Computed values

We ran r2SCAN+rVV10 on the band of the Sn-O stretch of O bonded to Ga, In and Sn (mixed with the In-O stretch of O bonded to Ga, In and Sn; Ga-O stretch of O bonded to Ga, In and Sn; one mode per cell) at the reacting site after the step O-SnMe3* + H2O → O-SnMe2(OH)* + CH4 (earlier: SnMe4 binds at O-H and loses Me as CH4) on amorphous InGaZnO4 surface model (OH coverage = 6.9 nm⁻²) (1.2 nm² surface cell) (remark: not checked against measurements; one small patch, and a learned potential made the glass; the product may have lower forms) and found that its surface-normal component of the infrared intensity per cell is 1.1 km/mol.

When the band of the C-C stretch of CH bonded to two C and Zr (mixed with the bend of CH bonded to two C and Zr; the higher in wavenumber of 2 such; 2 modes per cell) at the reacting site after the step O-SiMe3* + ZrCp(NMe2)3 → O-Zr(C5H5)(NMe2)2* + SiMe3(NMe2) (earlier: SiMe3(NMe2) binds at O-H and loses NMe2 as HNMe2) on low-cristobalite SiO2(101) (single-silanol coverage: 4.9 nm⁻²) (1.6 nm² surface cell) is calculated with rev-vdW-DF2 (remark: not checked against measurements; the product may have lower forms), the surface-normal component of the infrared intensity per cell is 0.1 km/mol.

When the band of the Ge-Si stretch of SiH3 bonded to Ge (one mode per cell) at the reacting site after the step Si2H6(g) → SiH3* + SiH3* (at neighbouring atoms of two dimers in one row (bare Si and bare Ge)) on (2×1) Si(001) with H termination everywhere else (2.4 nm² surface cell) is calculated with PBEsol (remark: not checked against measurements; the product may have lower forms; less sure, as it couples to atoms that were held; rough, from few k-points), the in-plane infrared intensity Ix + Iy per cell is 0.5 km/mol.

We ran PBEsol on the band of the Hf-Cl stretch of Cl bonded to Hf (the lower in wavenumber of 2 such; one mode per cell) at the reacting site after the step N-H* + HfCl4 → N-HfCl3* + HCl on β-Si3N4(10-10) with 4.5 NH2/nm² and 4.5 NH/nm² (1.3 nm² surface cell) (remark: not checked against measurements; the product may have lower forms; less sure, as it couples to atoms that were held; rough, from few k-points) and found that its in-plane infrared intensity Ix + Iy per cell is 50 km/mol.